Q: What does DFT (r2SCAN) give for Pd at the Σ9 (114)[1-10] symmetric tilt grain boundary in fcc Cu (substituting for Cu 3.6 Å from the boundary plane, one solute atom per 1.08 nm²) (remark: this method missed its lab check)?
A: The segregation energy from a substitutional site in bulk Cu (negative if bound) is -0.09 eV.